crystal, space group, case, functional, magnetic moment per atom [μB per atom]
Pd2NiCd, "Pmm2, No. 25", -, DFT (LDA), 0.08
ordered MnTe0.5Se0.5, "P3m1, No. 156", spins ferromagnetic, TPSS, 2.48